First-principles data

crystalline Ir3Nb deposited on a-ZrO2, interfacial oxygen 4.5 nm⁻² by r²SCAN (remark: a learned potential made the glass) → work function of the metal surface exposed by separating the interface 5.473 eV, rigid work of separation 3.364 J/m^2
crystalline WYC2 deposited on a-Al2O3 by r²SCAN (remark: a learned potential made the glass) → work function of the metal surface exposed by separating the interface 3.509 eV, rigid work of separation 3.176 J/m^2
TiZr on amorphous Al2O3 by r²SCAN (remark: a learned potential made the glass) → work function of the metal surface exposed by separating the interface 3.448 eV, rigid work of separation 3.823 J/m^2
crystalline HfTiC2 deposited on a-HfO2, interfacial oxygen 4.5 nm⁻² by r²SCAN (remark: a learned potential made the glass) → work function of the metal surface exposed by separating the interface 4.811 eV
Bi3Co on amorphous HfO2 by r²SCAN (remark: a learned potential made the glass) → work function of the metal surface exposed by separating the interface 4.070 eV, rigid work of separation 0.200 J/m^2
MgNb deposited on a-Al2O3 by r²SCAN (remark: a learned potential made the glass) → work function of the metal surface exposed by separating the interface 3.381 eV, rigid work of separation 1.717 J/m^2
crystalline TaW deposited on a-Al2O3, interfacial oxygen 7 nm⁻² by r²SCAN (remark: a learned potential made the glass) → work function of the metal surface exposed by separating the interface 5.039 eV, rigid work of separation 1.601 J/m^2
Pt3Ba deposited on a-HfO2 by r²SCAN (remark: a learned potential made the glass) → work function of the metal surface exposed by separating the interface 2.312 eV, rigid work of separation 1.986 J/m^2
crystalline W3VC4 deposited on a-Al2O3, interfacial oxygen 2 nm⁻² by r²SCAN (remark: a learned potential made the glass) → work function of the metal surface exposed by separating the interface 5.070 eV, rigid work of separation 1.718 J/m^2
crystalline Mo3WC4 on amorphous ZrO2 with 7 O/nm² between them by r²SCAN (remark: a learned potential made the glass) → work function of the metal surface exposed by separating the interface 5.914 eV
crystalline TaVC2 deposited on a-HfO2, interfacial oxygen 2 nm⁻² by r²SCAN (remark: a learned potential made the glass) → work function of the metal surface exposed by separating the interface 5.178 eV, rigid work of separation 2.835 J/m^2
crystalline Pt on amorphous HfO2 by r²SCAN (remark: a learned potential made the glass) → work function of the metal surface exposed by separating the interface 5.739 eV, rigid work of separation 1.366 J/m^2